Calculated properties

r2SCAN shifted to the HSE06 gap run on Ca11Al14O32 (C2, No. 5) finished: direct absorption edge (α = 1 μm⁻¹) = 5.58 eV, calculated optical absorption onset relative to Eg = 0.68 eV, direct absorption edge (α = 10 μm⁻¹) = 6.37 eV, direct absorption coefficient at 589 nm = 0.00 per μm, ideal solar conversion efficiency of a 0.5 micron thick PV cell without phonon-assisted absorption = 0.0 %
r2SCAN+rVV10 shifted to the HSE06 gap run on Cs3ZnCl5 (I4/mcm) finished: direct absorption edge (α = 1 μm⁻¹) = 6.00 eV, calculated optical absorption onset relative to Eg = 0.12 eV, direct absorption edge (α = 10 μm⁻¹) = 7.04 eV, direct absorption coefficient at 589 nm = 0.00 per μm, ideal solar conversion efficiency of a 0.5 micron thick PV cell without phonon-assisted absorption = 0.0 %
r2SCAN+rVV10 shifted to the HSE06 gap run on SrPb2SnBr8 (P2/m, No. 10) finished: direct absorption edge (α = 1 μm⁻¹) = 3.33 eV, calculated optical absorption onset relative to Eg = 0.33 eV, direct absorption edge (α = 10 μm⁻¹) = 3.51 eV, direct absorption coefficient at 589 nm = 0.00 per μm, ideal solar conversion efficiency of a 0.5 micron thick PV cell without phonon-assisted absorption = 1.8 %
r2SCAN+rVV10 shifted to the HSE06 gap run on C10H8O3 (P-1, No. 2) finished: direct absorption edge (α = 1 μm⁻¹) = 3.96 eV, calculated optical absorption onset relative to Eg = 0.21 eV, direct absorption edge (α = 10 μm⁻¹) = 4.10 eV, direct absorption coefficient at 589 nm = 0.00 per μm, ideal solar conversion efficiency of a 0.5 micron thick PV cell without phonon-assisted absorption = 0.1 %
r2SCAN shifted to the HSE06 gap run on Sr(PF6)F (P-1, No. 2) finished: direct absorption edge (α = 1 μm⁻¹) = 9.52 eV, calculated optical absorption onset relative to Eg = 0.36 eV, direct absorption edge (α = 10 μm⁻¹) = 11.31 eV, direct absorption coefficient at 589 nm = 0.00 per μm, ideal solar conversion efficiency of a 0.5 micron thick PV cell without phonon-assisted absorption = 0.0 %
r2SCAN shifted to the HSE06 gap run on SrZnTi2O6 (C2/c) finished: direct absorption edge (α = 1 μm⁻¹) = 5.07 eV, calculated optical absorption onset relative to Eg = 0.04 eV, direct absorption edge (α = 10 μm⁻¹) = 5.47 eV, direct absorption coefficient at 589 nm = 0.00 per μm, ideal solar conversion efficiency of a 0.5 micron thick PV cell without phonon-assisted absorption = 0.0 %
r2SCAN shifted to the HSE06 gap run on Sr2SiO3Cl2 (I4/m, No. 87) finished: direct absorption edge (α = 1 μm⁻¹) = 6.89 eV, calculated optical absorption onset relative to Eg = 0.20 eV, direct absorption edge (α = 10 μm⁻¹) = 7.83 eV, direct absorption coefficient at 589 nm = 0.00 per μm, ideal solar conversion efficiency of a 0.5 micron thick PV cell without phonon-assisted absorption = 0.0 %
r2SCAN shifted to the HSE06 gap run on Na4O(CO3) (P1, No. 1) finished: direct absorption edge (α = 1 μm⁻¹) = 3.40 eV, calculated optical absorption onset relative to Eg = 0.13 eV, direct absorption edge (α = 10 μm⁻¹) = 4.52 eV, direct absorption coefficient at 589 nm = 0.00 per μm, ideal solar conversion efficiency of a 0.5 micron thick PV cell without phonon-assisted absorption = 1.6 %
r2SCAN+rVV10 shifted to the HSE06 gap run on LiBaSbCl6 (P312, No. 149) finished: direct absorption edge (α = 1 μm⁻¹) = 4.18 eV, calculated optical absorption onset relative to Eg = 0.05 eV, direct absorption edge (α = 10 μm⁻¹) = 4.34 eV, direct absorption coefficient at 589 nm = 0.00 per μm, ideal solar conversion efficiency of a 0.5 micron thick PV cell without phonon-assisted absorption = 0.0 %
r2SCAN shifted to the HSE06 gap run on LiCmTiO4 (P4/nmm, No. 129) finished: direct absorption edge (α = 1 μm⁻¹) = 3.71 eV, calculated optical absorption onset relative to Eg = 0.37 eV, direct absorption edge (α = 10 μm⁻¹) = 4.94 eV, direct absorption coefficient at 589 nm = 0.00 per μm, ideal solar conversion efficiency of a 0.5 micron thick PV cell without phonon-assisted absorption = 0.9 %
r2SCAN shifted to the HSE06 gap run on benitoite-type BaZrSi3O9 finished: direct absorption edge (α = 1 μm⁻¹) = 6.61 eV, calculated optical absorption onset relative to Eg = 0.09 eV, direct absorption edge (α = 10 μm⁻¹) = 7.09 eV, direct absorption coefficient at 589 nm = 0.00 per μm, ideal solar conversion efficiency of a 0.5 micron thick PV cell without phonon-assisted absorption = 0.0 %
r2SCAN+rVV10 shifted to the HSE06 gap run on C14H10O4S2 (C2/c, No. 15) finished: direct absorption edge (α = 1 μm⁻¹) = 3.25 eV, calculated optical absorption onset relative to Eg = 0.00 eV, direct absorption edge (α = 10 μm⁻¹) = 4.13 eV, direct absorption coefficient at 589 nm = 0.00 per μm, ideal solar conversion efficiency of a 0.5 micron thick PV cell without phonon-assisted absorption = 2.5 %
r2SCAN+rVV10 shifted to the HSE06 gap run on C3H4AgN3 (Pna2_1, No. 33) finished: direct absorption edge (α = 1 μm⁻¹) = 5.35 eV, calculated optical absorption onset relative to Eg = 0.05 eV, direct absorption edge (α = 10 μm⁻¹) = 5.78 eV, direct absorption coefficient at 589 nm = 0.00 per μm, ideal solar conversion efficiency of a 0.5 micron thick PV cell without phonon-assisted absorption = 0.0 %
r2SCAN+U shifted to the HSE06 gap run on K2CoV2O7 (P-421m) finished: direct absorption edge (α = 1 μm⁻¹) = 3.66 eV, calculated optical absorption onset relative to Eg = 0.04 eV, direct absorption edge (α = 10 μm⁻¹) = 3.67 eV, direct absorption coefficient at 589 nm = 0.00 per μm, ideal solar conversion efficiency of a 0.5 micron thick PV cell without phonon-assisted absorption = 0.7 %
r2SCAN shifted to the HSE06 gap run on Sr7Hf(BO3)6 (R-3, No. 148) finished: direct absorption edge (α = 1 μm⁻¹) = 6.58 eV, calculated optical absorption onset relative to Eg = 0.45 eV, direct absorption edge (α = 10 μm⁻¹) = 6.76 eV, direct absorption coefficient at 589 nm = 0.00 per μm, ideal solar conversion efficiency of a 0.5 micron thick PV cell without phonon-assisted absorption = 0.0 %
r2SCAN+U shifted to the HSE06 gap run on RbZnMoF6 (Imma, No. 74) finished: direct absorption edge (α = 1 μm⁻¹) = 5.03 eV, calculated optical absorption onset relative to Eg = 1.27 eV, direct absorption edge (α = 10 μm⁻¹) = 7.40 eV, direct absorption coefficient at 589 nm = 0.00 per μm, ideal solar conversion efficiency of a 0.5 micron thick PV cell without phonon-assisted absorption = 0.0 %
r2SCAN+rVV10 shifted to the HSE06 gap run on Ca(NH3)(H5BN)2 (P21/c) finished: direct absorption edge (α = 1 μm⁻¹) = 6.22 eV, calculated optical absorption onset relative to Eg = 0.18 eV, direct absorption edge (α = 10 μm⁻¹) = 6.91 eV, direct absorption coefficient at 589 nm = 0.00 per μm, ideal solar conversion efficiency of a 0.5 micron thick PV cell without phonon-assisted absorption = 0.0 %
r2SCAN+U shifted to the HSE06 gap run on NiSeO3 (Pnma, No. 62) finished: direct absorption edge (α = 1 μm⁻¹) = 4.62 eV, calculated optical absorption onset relative to Eg = 0.20 eV, direct absorption edge (α = 10 μm⁻¹) = 4.80 eV, direct absorption coefficient at 589 nm = 0.00 per μm, ideal solar conversion efficiency of a 0.5 micron thick PV cell without phonon-assisted absorption = 0.0 %
r2SCAN+U shifted to the HSE06 gap run on Pb2V5O12 (P2/c, No. 13) finished: direct absorption edge (α = 1 μm⁻¹) = 3.39 eV, calculated optical absorption onset relative to Eg = 0.05 eV, direct absorption edge (α = 10 μm⁻¹) = 5.01 eV, direct absorption coefficient at 589 nm = 0.00 per μm, ideal solar conversion efficiency of a 0.5 micron thick PV cell without phonon-assisted absorption = 1.8 %
r2SCAN shifted to the HSE06 gap run on RbBaGaF6 (P-31c, No. 163) finished: direct absorption edge (α = 1 μm⁻¹) = 8.49 eV, calculated optical absorption onset relative to Eg = 0.39 eV, direct absorption edge (α = 10 μm⁻¹) = 9.18 eV, direct absorption coefficient at 589 nm = 0.00 per μm, ideal solar conversion efficiency of a 0.5 micron thick PV cell without phonon-assisted absorption = 0.0 %
r2SCAN shifted to the HSE06 gap run on Ca3HfSi2O9 (P2_1/c, No. 14) finished: direct absorption edge (α = 1 μm⁻¹) = 6.72 eV, calculated optical absorption onset relative to Eg = 0.29 eV, direct absorption edge (α = 10 μm⁻¹) = 7.21 eV, direct absorption coefficient at 589 nm = 0.00 per μm, ideal solar conversion efficiency of a 0.5 micron thick PV cell without phonon-assisted absorption = 0.0 %
r2SCAN+U shifted to the HSE06 gap run on KRa2Ni2F9 (R3m) finished: direct absorption edge (α = 1 μm⁻¹) = 6.43 eV, calculated optical absorption onset relative to Eg = 0.11 eV, direct absorption edge (α = 10 μm⁻¹) = 6.73 eV, direct absorption coefficient at 589 nm = 0.00 per μm, ideal solar conversion efficiency of a 0.5 micron thick PV cell without phonon-assisted absorption = 0.0 %
r2SCAN shifted to the HSE06 gap run on K2BaCd2H8 (R-3m) finished: direct absorption edge (α = 1 μm⁻¹) = 4.60 eV, calculated optical absorption onset relative to Eg = 0.19 eV, direct absorption edge (α = 10 μm⁻¹) = 4.66 eV, direct absorption coefficient at 589 nm = 0.00 per μm, ideal solar conversion efficiency of a 0.5 micron thick PV cell without phonon-assisted absorption = 0.0 %
r2SCAN shifted to the HSE06 gap run on CsSrTaO4 (P2_1/m, No. 11) finished: direct absorption edge (α = 1 μm⁻¹) = 6.02 eV, calculated optical absorption onset relative to Eg = 0.43 eV, direct absorption edge (α = 10 μm⁻¹) = 7.00 eV, direct absorption coefficient at 589 nm = 0.00 per μm, ideal solar conversion efficiency of a 0.5 micron thick PV cell without phonon-assisted absorption = 0.0 %